Calculated properties

| formula | case | functional | remark | result |
|---|---|---|---|---|
| free-standing (101) slab of tetragonal (P42/nmc) ZrO₂ with 8 cation layers | indexed on a 3.6 × 3.6 × 5.2 Å cell, with 4 H2O taken up on each face per 45 Å² cell | LDA on r2SCAN+rVV10 geometries | the same calculation in r2SCAN+rVV10 missed its lab check | surface energy (mean of both faces, relative to the crystal and free H2O at 0 K) -0.64 J/m2; energy change from the bare film (per H2O taken up, negative if favorable) -1.457 eV |
| polar o-phase (Pca21) HfO₂ (001) film with 6 layers of metal ions and vacuum on both sides | polar axis c, with 1 × (O replaced by N on the positive face and O replaced by F on the negative face) per 26 Å² cell | r2SCAN on r2SCAN+rVV10 geometries | not checked against measurements | surface energy (mean of both faces, relative to the crystal and free HF and NH3 and H2O at 0 K) 2.41 J/m2; energy relative to the bulk monoclinic (P21/c) phase and free HF and NH3 and H2O at 0 K 718.1 meV per cation; energy of the crystal that it was cut from relative to the bulk monoclinic (P21/c) phase 61.7 meV per cation; vacuum level at the polarization's positive face minus that at its negative face -0.36 eV |
| polar o-phase (Pca21) Hf₀.₅Zr₀.₅O₂ (011) film with 6 layers of metal ions and vacuum on both sides | polar axis c, Hf and Zr in alternate planes, with 1 × (OH⁻ added on the positive face and H⁺ added on the negative face) per 37 Å² cell | PBEsol on r2SCAN+rVV10 geometries | not checked against measurements | surface energy (mean of both faces, relative to the crystal and free H2O at 0 K) 1.11 J/m2; energy relative to the bulk monoclinic (P21/c) phase and free H2O at 0 K 488.3 meV per cation; energy of the crystal that it was cut from relative to the bulk monoclinic (P21/c) phase 55.2 meV per cation; energy change from the bare film (per pair of charges put on the faces, taking up H2O, negative if favorable) -2.994 eV |